DFT results

r2SCAN meta-GGA run on Ni3Al4Ge3 (space group Im-3m) finished: bulk modulus B_0 = 119 GPa
r2SCAN+U run on Ni2CrRuO6 (space group R-3) finished: maximum local moment m_max = 2.34 μ_B, μ_0M_s = 0.46 T, energy gain of the FM state over the most stable alternative spin configuration = -144 meV per magnetic atom
r2SCAN meta-GGA run on Sr2RuIO6 (space group P21/c) finished: magnetization M = 0.00 μB per atom
r2SCAN meta-GGA run on GaSi (space group P-1) finished: mean atomic volume = 20.2 A^3/atom
r2SCAN+rVV10 run on IrSbTe4 (space group Pc) finished: ΔE_f = -0.19 eV atom⁻¹
HSE06 hybrid DFT run on Ag2GaAlS4 (space group I-4) finished: mean atomic volume = 21.6 A^3/atom
r2SCAN meta-GGA run on ZnNbF6 (space group I4/m) finished: magnetization M = 0.00 μB per atom
HSE06 hybrid DFT run on ScMgCBr (space group P63mc) finished: calculated smallest direct band-gap energy E_g,dir = 3.22 eV
r2SCAN meta-GGA run on AlPO4 (space group P-43m) finished: mass density = 3.62 g/cm³, energy above the lowest-energy combination of other phases = 267 meV per atom, cohesive energy per atom = 5.65 eV atom⁻¹ [observed: AlPO4 (berlinite, P3121): density = 2.56 g/cm³]
r2SCAN meta-GGA run on IrOs2O6 (space group P42/mnm) finished: mean atomic volume = 10.6 A^3/atom
r2SCAN meta-GGA run on Ni3AlSi2 (space group P6/mmm), (30-31) surface, no spin finished: vacuum work function = 4.91 eV
r2SCAN+U run on Cs2NiCoO4 (space group P-1) finished: ΔE_f = -1.27 eV atom⁻¹
r2SCAN meta-GGA run on NaLiCuOF2 (space group P-1) finished: mass density = 4.02 g/cm³, energy above the lowest-energy combination of other phases = 54 meV per atom
HSE06 hybrid DFT run on YThPaAs4 (space group I212121) finished: calculated E_gap = 0.13 eV
r2SCAN meta-GGA run on AlB2 (space group P6/mmm) finished: magnetization M = 0.00 μB per atom
r2SCAN meta-GGA run on FeNi7 (space group Fm-3m) finished: ΔE_f = -0.05 eV atom⁻¹
r2SCAN meta-GGA run on Mn3H2 (space group Cmcm) finished: maximum local moment m_max = 3.91 μ_B, μ_0M_s = 0.62 T, magnitude of the spin polarization at the Fermi level = 72 %, energy gain of the FM state over the most stable alternative spin configuration = -152.3 meV per magnetic atom
r2SCAN+DMFT at 600 K with a fixed double counting, paramagnetic run on B2 FeRh (space group Pm-3m), double counting: fixed, bands: r2scan, kelvin: 600 finished: E_g (DMFT, paramagnetic) = 0.0 eV, largest PM-state long-lived site magnetic moment along one axis calculated with DMFT = 2.79 μ_B, largest instantaneous local magnetic moment along one axis from DMFT = 2.96 μ_B
r2SCAN meta-GGA run on CoMnGaCrN4 (space group Pmn21) finished: magnetization M = 0.38 μB per atom
r2SCAN meta-GGA run on NaTi(CN2)2 (space group R-3m) finished: mean atomic volume = 11.6 A^3/atom
r2SCAN meta-GGA run on BaZnO (space group Cmcm) finished: ΔE_f = -1.83 eV atom⁻¹
r2SCAN meta-GGA run on V6ZnIn(112) slab (space group P4/mmm) finished: γ_surf = 2.00 J m⁻²
spin-polarised G₀W₀@HSE06 (with PBEsol+U's spin-orbit coupling added) run on MnF3 (space group I41/a), start: HSE06 finished: E_g (HSE06+G0W0+SOC) = 4.53 eV, energy separation between spin-up and spin-down conduction band minima from one-shot GW on HSE06 with spin-orbit interaction = 2.56 eV, energy of the lowest unoccupied d state above the CBM (G0W0 on HSE06, with SOC) = 0.00 eV
r2SCAN meta-GGA run on Ir5Bi (space group P21/m), spin polarization neglected finished: mean atomic volume = 17.3 A^3/atom